Calculated properties

zinc blende CSi by Meep, on r2SCAN with the gap of HSE06 => wire grid's extinction ratio at 193 nm 13.8 dB, wire grid's transmittance at 193 nm 4 %
cubic Ag3S4Ta (P-43m, No. 215) by r²SCAN => bulk modulus 24 GPa
LiAlTe2 (I-42d) by r²SCAN => theoretical Kane energy of the transition across the least direct gap 0.00 eV
monoclinic AgGaSSe(110) surface (Cc, No. 9) by r²SCAN => surface energy 0.4 J/m2